Calculated properties

PBEsol+D3(BJ) run on rhombohedral Bi2Se3 (R-3m) finished: E_f = -0.42 eV atom⁻¹ [experiment: formation enthalpy -140 kJ/mol (tetradymite type, 273 K)]
DFT-LDA run on ordered Ga0.2Al0.8Sb (Cm), neutral Sb self-interstitial, 30-atom cell, from the pure elements (remark: doubtful: it includes the strain energy of another functional's geometry) finished: E_form = 2.54 eV